{"compound": "tetragonal potassium neptunium iridium hydride (KNpIrH₆)", "space_group": "P4/nmm", "method": "r2SCAN meta-GGA", "formation energy [eV per atom]": -0.49}